Relaxed structures from a DFT study of interstitial O at the Si core of the 90° Shockley partial in SiC (F-43m)

They can include metastable forms and reference structures, such as a clean host or a free molecule. Learned potentials proposed many of the starting structures, and made any amorphous part.

The defect in the dipole's cell (C288OSi288, charge -2), relaxed in r2SCAN:
577
Lattice="15.0888 -15.1411 0.0158 16.9147 15.1411 -0.0209 0 0 12.3218" pbc="T T T"
Si 17.442 -12.281 0.013
C 12.049 -10.413 0.011
Si 13.83 -9.773 0.01
C 8.442 -7.876 0.018
C 13.819 -7.882 0.007
Si 15.602 -7.249 0.006
C 15.642 -5.362 0.004
C 20.924 -5.383 0.005
Si 22.694 -4.788 0.021
Si 6.592 -4.698 0.014
Si 17.428 -4.728 0.002
C 22.751 -2.903 0.023
C 27.84 -2.922 0.007
C 6.499 -2.817 0.009
Si 2.861 -2.194 0.012
Si 14.053 -2.191 0
C 2.589 -0.305 0.033
C 14.345 -0.308 0.002
Si 0.79 0.323 0.005
Si 5.908 0.365 0.011
Si 11.256 0.492 0.032
C 16.304 2.217 -0.004
C 27.262 2.158 0.006
Si 18.1 2.846 -0.007
Si 29.035 2.833 -0.006
Si 12.867 2.903 -0.005
C 18.166 4.739 0
C 23.552 4.688 0.029
C 12.881 4.764 0.002
Si 25.35 5.338 0.006
Si 14.645 5.377 0
Si 19.958 5.357 0.004
C 9.337 7.227 -0.003
C 14.639 7.254 0.004
C 19.968 7.256 0.002
Si 11.101 7.841 0.018
Si 16.403 7.886 -0.001
Si 21.756 7.889 0.007
C 11.078 9.706 0.046
C 16.359 9.774 -0.004
C 21.723 9.788 -0.003
Si 12.823 10.348 0.005
Si 18.123 10.408 -0.007
C 18.018 12.298 -0.014
Si 14.463 12.905 -0.018
Si 23.543 2.76 0.065
Si 24.518 -2.326 0.17
O 9.767 -0.016 0.189
C 25.056 -0.502 0.605
Si 8.586 0.446 1.227
C 26.588 -0.497 1.316
C 13.042 -12.935 1.548
C 14.731 -10.405 1.55
C 20.02 -10.364 1.534
Si 16.498 -9.766 1.549
C 11.127 -7.883 1.548
C 16.486 -7.883 1.545
C 21.771 -7.887 1.538
Si 23.543 -7.301 1.549
Si 12.926 -7.248 1.548
Si 18.255 -7.246 1.544
C 12.966 -5.35 1.547
C 18.289 -5.368 1.542
C 7.546 -5.295 1.55
Si 20.061 -4.75 1.544
Si 9.365 -4.653 1.512
Si 14.772 -4.725 1.545
C 20.15 -2.869 1.538
C 14.888 -2.836 1.546
C 9.402 -2.732 1.456
Si 16.704 -2.2 1.538
Si 11.349 -2.139 1.52
C 22.178 -0.381 1.49
C 16.965 -0.315 1.528
Si 18.779 0.314 1.498
Si 30.162 0.313 1.513
C 3.24 2.232 1.538
C 13.68 2.226 1.543
C 18.977 2.204 1.528
C 8.446 2.283 1.466
Si 20.802 2.808 1.533
Si 4.963 2.91 1.521
Si 10.215 2.904 1.52
Si 15.455 2.852 1.541
C 15.509 4.74 1.541
C 20.854 4.715 1.543
C 26.243 4.67 1.54
C 10.219 4.762 1.53
Si 6.69 5.397 1.508
Si 11.992 5.365 1.541
Si 17.287 5.369 1.54
C 17.294 7.261 1.54
C 22.668 7.257 1.55
Si 13.747 7.865 1.546
Si 19.073 7.891 1.541
C 13.71 9.743 1.548
C 19.036 9.788 1.536
Si 15.458 10.391 1.536
Si 20.815 10.43 1.535
C 15.362 12.278 1.524
Si 17.099 12.93 1.525
C 16.873 14.821 1.522
Si 14.803 -12.292 1.552
Si 11.126 -9.798 1.553
Si 7.544 -7.226 1.56
C 23.539 -5.452 1.558
Si 25.287 -4.844 1.624
C 3.807 -2.814 1.558
Si 21.921 -2.27 1.553
Si 26.96 -2.333 1.554
Si 5.591 -2.143 1.569
C 5.266 -0.256 1.633
C 11.839 -0.282 1.599
Si 3.438 0.345 1.578
Si 13.578 0.332 1.58
Si 26.263 2.732 1.553
Si 22.657 5.334 1.568
C 11.986 7.231 1.554
C 25.261 -3 1.713
C 24.385 2.11 1.656
Si 23.92 0.234 1.868
C 9.088 -0.275 2.91
Si 8.603 -2.112 3.03
C 29.27 -0.338 3.012
Si 21.346 0.271 3.019
Si 27.394 0.265 2.964
Si 7.577 2.94 3.019
C 7.578 4.793 3.041
C 15.702 -12.925 3.092
Si 17.451 -12.281 3.097
C 12.045 -10.42 3.09
C 17.387 -10.4 3.089
Si 13.827 -9.777 3.088
Si 19.141 -9.756 3.084
C 8.441 -7.88 3.098
C 13.819 -7.886 3.086
C 19.126 -7.886 3.083
Si 15.602 -7.251 3.085
Si 20.89 -7.274 3.08
Si 10.235 -7.225 3.086
C 15.644 -5.366 3.083
C 20.9 -5.418 3.084
C 10.256 -5.3 3.074
Si 22.665 -4.848 3.091
Si 12.082 -4.699 3.085
Si 17.428 -4.73 3.082
Si 6.65 -4.634 3.094
C 22.676 -3.022 3.088
C 27.843 -2.908 3.102
C 12.17 -2.803 3.092
C 17.54 -2.847 3.078
C 6.637 -2.662 3.093
Si 2.855 -2.197 3.092
Si 14.038 -2.192 3.09
Si 19.326 -2.22 3.076
C 2.595 -0.307 3.1
C 14.346 -0.313 3.124
C 19.561 -0.333 3.056
Si 0.802 0.324 3.077
Si 16.141 0.322 3.091
Si 10.887 0.352 3.071
C 11.028 2.236 3.061
C 16.308 2.214 3.079
C 21.667 2.161 3.096
C 27.237 2.163 3.065
C 5.815 2.354 3.069
Si 18.103 2.842 3.073
Si 29.023 2.823 3.062
Si 12.809 2.851 3.075
C 12.853 4.732 3.081
C 18.17 4.739 3.078
C 23.549 4.686 3.129
Si 25.35 5.333 3.087
Si 9.345 5.383 3.068
Si 14.628 5.359 3.08
Si 19.964 5.361 3.083
C 9.338 7.239 3.079
C 14.631 7.242 3.084
C 19.979 7.269 3.08
Si 11.106 7.838 3.1
Si 16.398 7.88 3.08
Si 21.772 7.908 3.085
C 11.088 9.692 3.128
C 16.356 9.769 3.077
C 21.759 9.833 3.076
Si 12.823 10.352 3.094
Si 18.12 10.405 3.074
C 18.015 12.295 3.066
Si 14.458 12.914 3.056
Si 5.991 0.502 3.217
Si 23.532 2.762 3.185
Si 24.355 -2.35 3.266
C 23.852 -0.517 3.728
Si 8.107 0.505 4.27
C 22.315 -0.502 4.403
C 26.731 -0.383 4.548
C 13.028 -12.938 4.624
Si 14.797 -12.297 4.63
C 14.727 -10.408 4.63
C 20.025 -10.363 4.632
Si 11.144 -9.776 4.631
Si 16.496 -9.769 4.629
C 11.136 -7.871 4.625
C 16.483 -7.887 4.626
C 21.775 -7.885 4.62
Si 18.252 -7.25 4.623
Si 23.545 -7.291 4.635
Si 7.544 -7.226 4.638
Si 12.931 -7.244 4.625
C 12.969 -5.352 4.621
C 18.284 -5.375 4.623
C 23.542 -5.435 4.643
C 7.548 -5.295 4.635
Si 20.056 -4.764 4.622
Si 9.366 -4.661 4.627
Si 14.775 -4.729 4.623
C 20.138 -2.893 4.618
C 3.801 -2.827 4.625
C 14.894 -2.846 4.622
C 9.403 -2.734 4.627
Si 21.904 -2.327 4.61
Si 26.954 -2.275 4.632
Si 11.304 -2.154 4.648
Si 16.706 -2.203 4.619
Si 5.571 -2.143 4.631
C 16.966 -0.319 4.623
Si 3.406 0.337 4.65
Si 13.459 0.336 4.642
Si 18.759 0.317 4.603
Si 30.14 0.31 4.572
C 3.246 2.231 4.624
C 13.65 2.22 4.619
C 18.965 2.209 4.617
C 8.438 2.317 4.554
Si 15.44 2.844 4.615
Si 20.783 2.823 4.621
Si 26.332 2.81 4.638
Si 4.973 2.912 4.624
Si 10.201 2.893 4.599
C 15.502 4.735 4.62
C 20.848 4.725 4.627
C 26.277 4.714 4.623
C 10.217 4.759 4.607
Si 22.65 5.345 4.648
Si 6.697 5.396 4.595
Si 11.989 5.362 4.624
Si 17.284 5.364 4.619
C 11.987 7.229 4.637
C 17.292 7.257 4.619
C 22.666 7.265 4.631
Si 13.748 7.861 4.626
Si 19.072 7.887 4.62
C 13.713 9.737 4.627
C 19.035 9.783 4.614
Si 15.458 10.393 4.616
Si 20.813 10.424 4.615
C 15.362 12.284 4.603
Si 17.101 12.931 4.603
C 16.872 14.824 4.588
Si 25.297 -4.832 4.683
C 25.275 -2.98 4.739
C 5.154 -0.279 4.689
C 11.583 -0.269 4.681
C 24.555 2.142 4.741
Si 24.985 0.259 4.953
C 7.82 -0.28 5.982
Si 21.522 0.261 6.047
Si 8.323 -2.136 6.103
C 19.656 -0.337 6.098
C 29.35 -0.341 6.126
Si 16.115 0.322 6.147
Si 27.559 0.264 6.082
C 21.699 2.161 6.137
C 5.87 2.258 6.149
Si 7.589 2.929 6.11
C 7.578 4.785 6.13
Si 9.346 5.38 6.148
C 18.023 12.3 6.147
Si 14.463 12.906 6.143
C 15.699 -12.925 6.171
Si 17.449 -12.281 6.174
C 12.048 -10.413 6.172
C 17.388 -10.396 6.169
Si 13.829 -9.773 6.171
Si 19.142 -9.74 6.164
C 8.442 -7.876 6.179
C 13.818 -7.883 6.167
C 19.132 -7.869 6.164
Si 15.603 -7.251 6.166
Si 20.902 -7.256 6.162
Si 10.239 -7.235 6.167
C 15.643 -5.366 6.164
C 20.924 -5.384 6.166
C 10.27 -5.325 6.155
Si 22.695 -4.789 6.182
Si 6.601 -4.69 6.175
Si 12.092 -4.713 6.162
Si 17.429 -4.731 6.162
C 22.752 -2.904 6.184
C 27.84 -2.921 6.168
C 6.522 -2.798 6.171
C 12.202 -2.825 6.157
C 17.545 -2.848 6.158
Si 2.867 -2.194 6.174
Si 14.044 -2.199 6.158
Si 19.339 -2.218 6.15
C 2.602 -0.306 6.194
C 14.314 -0.317 6.156
Si 0.797 0.323 6.165
Si 6.043 0.363 6.187
C 16.295 2.213 6.156
C 27.261 2.158 6.167
C 11.077 2.337 6.154
Si 18.094 2.844 6.154
Si 23.543 2.76 6.225
Si 29.034 2.834 6.155
Si 12.835 2.89 6.159
C 18.163 4.737 6.16
C 23.552 4.688 6.19
C 12.872 4.759 6.165
Si 25.35 5.338 6.167
Si 14.637 5.372 6.162
Si 19.957 5.357 6.165
C 9.339 7.235 6.157
C 14.638 7.252 6.166
C 19.97 7.258 6.163
Si 11.104 7.845 6.179
Si 16.402 7.885 6.16
Si 21.758 7.893 6.169
C 11.079 9.708 6.207
C 16.361 9.774 6.157
C 21.73 9.796 6.159
Si 12.824 10.35 6.166
Si 18.125 10.409 6.154
Si 24.518 -2.327 6.331
Si 10.924 0.488 6.296
C 25.056 -0.502 6.766
Si 8.825 0.498 7.356
C 26.588 -0.497 7.477
C 9.412 -2.725 7.618
C 8.453 2.313 7.636
C 13.042 -12.934 7.707
Si 14.803 -12.291 7.71
C 14.731 -10.404 7.709
C 20.025 -10.366 7.693
Si 11.126 -9.797 7.714
Si 16.498 -9.766 7.708
C 11.127 -7.883 7.71
C 16.486 -7.883 7.706
C 21.773 -7.887 7.7
Si 23.544 -7.3 7.711
Si 7.545 -7.224 7.721
Si 12.927 -7.25 7.708
Si 18.255 -7.246 7.704
C 23.539 -5.451 7.72
C 12.966 -5.355 7.706
C 18.289 -5.368 7.703
C 7.549 -5.29 7.712
Si 20.062 -4.751 7.705
Si 9.369 -4.654 7.675
Si 14.773 -4.729 7.703
C 20.151 -2.869 7.699
C 3.817 -2.809 7.718
C 14.891 -2.842 7.7
Si 21.922 -2.271 7.714
Si 26.96 -2.333 7.715
Si 11.351 -2.152 7.683
Si 16.706 -2.203 7.694
Si 5.605 -2.14 7.734
C 22.179 -0.381 7.65
C 11.779 -0.299 7.74
C 16.972 -0.318 7.672
Si 3.465 0.345 7.725
Si 13.532 0.325 7.71
Si 18.782 0.313 7.651
Si 30.16 0.313 7.67
C 3.251 2.232 7.695
C 13.664 2.219 7.698
C 18.978 2.204 7.685
Si 26.262 2.732 7.714
Si 15.444 2.848 7.698
Si 20.803 2.809 7.692
Si 4.976 2.906 7.681
Si 10.208 2.938 7.688
C 15.505 4.737 7.701
C 20.855 4.716 7.703
C 26.242 4.67 7.701
C 10.223 4.788 7.7
Si 22.658 5.335 7.729
Si 6.695 5.397 7.672
Si 11.995 5.373 7.705
Si 17.285 5.367 7.7
C 11.989 7.237 7.716
C 17.294 7.261 7.701
C 22.669 7.259 7.711
Si 13.749 7.867 7.707
Si 19.074 7.893 7.702
C 13.711 9.745 7.709
C 19.039 9.79 7.697
Si 15.459 10.392 7.697
Si 20.819 10.434 7.698
C 15.363 12.279 7.684
Si 17.1 12.93 7.684
C 16.87 14.821 7.676
Si 25.287 -4.843 7.785
C 5.318 -0.254 7.775
C 24.385 2.11 7.817
C 25.261 -3 7.875
Si 23.921 0.234 8.029
C 9.112 -0.268 9.11
Si 27.394 0.265 9.124
C 15.701 -12.925 9.248
C 17.386 -10.399 9.247
Si 13.827 -9.777 9.249
Si 19.141 -9.756 9.242
C 13.819 -7.886 9.248
C 19.126 -7.886 9.243
Si 15.602 -7.251 9.246
Si 20.89 -7.274 9.242
Si 10.235 -7.222 9.248
C 15.643 -5.366 9.244
C 20.9 -5.418 9.246
C 10.257 -5.294 9.238
Si 12.085 -4.703 9.245
Si 17.428 -4.73 9.242
C 22.676 -3.021 9.25
C 12.18 -2.812 9.246
C 17.539 -2.846 9.238
Si 2.854 -2.196 9.249
Si 14.046 -2.193 9.241
Si 19.326 -2.219 9.236
Si 8.612 -2.095 9.197
C 2.588 -0.307 9.236
C 14.373 -0.315 9.234
C 19.561 -0.333 9.214
C 29.27 -0.337 9.171
Si 0.8 0.324 9.226
Si 16.155 0.322 9.227
Si 21.346 0.271 9.179
C 11.031 2.235 9.221
C 16.312 2.214 9.231
C 27.237 2.164 9.226
C 5.813 2.353 9.233
Si 18.106 2.843 9.23
Si 29.023 2.823 9.222
Si 7.578 2.933 9.187
Si 12.812 2.851 9.235
C 12.855 4.732 9.243
C 18.171 4.74 9.237
C 7.578 4.791 9.208
Si 25.351 5.335 9.248
Si 9.344 5.387 9.237
Si 14.629 5.359 9.241
Si 19.966 5.362 9.242
C 9.337 7.242 9.244
C 14.631 7.243 9.245
C 19.981 7.27 9.241
Si 16.399 7.881 9.241
Si 21.773 7.91 9.247
C 16.356 9.769 9.237
C 21.761 9.835 9.239
Si 18.12 10.405 9.235
C 18.014 12.295 9.225
Si 14.458 12.915 9.216
Si 17.45 -12.281 9.251
C 12.045 -10.42 9.251
C 8.442 -7.878 9.259
Si 22.664 -4.847 9.253
Si 6.652 -4.629 9.259
C 27.843 -2.907 9.263
C 6.64 -2.659 9.259
Si 10.915 0.346 9.253
C 21.668 2.161 9.256
Si 23.532 2.762 9.346
C 23.55 4.687 9.289
Si 11.106 7.839 9.262
C 11.088 9.693 9.289
Si 12.823 10.353 9.254
Si 24.354 -2.35 9.428
Si 5.996 0.499 9.379
C 23.851 -0.516 9.89
Si 8.07 0.491 10.466
C 22.312 -0.501 10.565
C 26.732 -0.383 10.709
Si 30.141 0.31 10.731
C 8.434 2.303 10.726
C 16.874 14.824 10.744
C 13.028 -12.938 10.784
Si 14.796 -12.297 10.789
C 14.727 -10.408 10.79
C 20.019 -10.361 10.791
Si 11.144 -9.775 10.792
Si 16.495 -9.769 10.788
C 11.137 -7.87 10.786
C 16.483 -7.886 10.787
C 21.774 -7.886 10.783
Si 23.543 -7.291 10.799
Si 7.545 -7.224 10.8
Si 12.932 -7.243 10.787
Si 18.252 -7.249 10.783
C 12.97 -5.35 10.783
C 18.283 -5.374 10.784
C 23.541 -5.435 10.806
C 7.549 -5.293 10.797
Si 20.055 -4.763 10.783
Si 25.296 -4.832 10.844
Si 14.775 -4.725 10.783
Si 9.367 -4.646 10.793
C 20.136 -2.891 10.78
C 3.791 -2.831 10.785
C 14.895 -2.84 10.781
C 9.406 -2.711 10.796
Si 21.903 -2.327 10.771
Si 26.955 -2.275 10.793
Si 16.707 -2.199 10.779
Si 5.558 -2.141 10.793
Si 11.337 -2.145 10.803
C 5.091 -0.281 10.814
C 11.766 -0.278 10.777
C 16.967 -0.315 10.777
Si 3.37 0.339 10.792
Si 13.557 0.333 10.759
Si 18.76 0.319 10.761
C 3.232 2.233 10.781
C 13.677 2.224 10.772
C 18.966 2.21 10.776
Si 15.456 2.85 10.771
Si 20.784 2.824 10.781
Si 26.333 2.81 10.799
Si 4.959 2.915 10.779
Si 10.202 2.876 10.761
C 10.218 4.748 10.772
C 15.509 4.739 10.779
C 20.849 4.726 10.787
C 26.277 4.714 10.784
Si 22.651 5.346 10.809
Si 6.693 5.393 10.757
Si 11.988 5.36 10.784
Si 17.288 5.367 10.779
C 11.986 7.227 10.798
C 17.293 7.258 10.78
C 22.667 7.265 10.792
Si 13.748 7.861 10.787
Si 19.072 7.887 10.781
C 13.712 9.737 10.788
C 19.032 9.782 10.775
Si 15.458 10.393 10.776
Si 20.81 10.422 10.777
C 15.361 12.284 10.763
Si 17.1 12.931 10.762
C 25.275 -2.98 10.901
C 24.556 2.142 10.902
Si 24.986 0.26 11.115
C 7.578 -0.3 12.162
Si 21.519 0.262 12.21
Si 27.56 0.264 12.243
C 15.694 -12.926 12.333
C 17.385 -10.395 12.33
Si 19.138 -9.739 12.325
C 19.13 -7.868 12.325
Si 20.9 -7.255 12.323
Si 10.239 -7.232 12.327
C 10.271 -5.321 12.316
Si 12.092 -4.709 12.324
C 12.208 -2.817 12.321
C 17.543 -2.843 12.321
Si 19.337 -2.217 12.312
Si 8.289 -2.113 12.267
C 19.65 -0.335 12.262
C 29.353 -0.341 12.288
Si 16.133 0.326 12.313
C 21.698 2.162 12.298
C 5.837 2.263 12.309
C 11.116 2.322 12.308
Si 7.571 2.914 12.266
C 7.57 4.775 12.293
Si 9.341 5.369 12.307
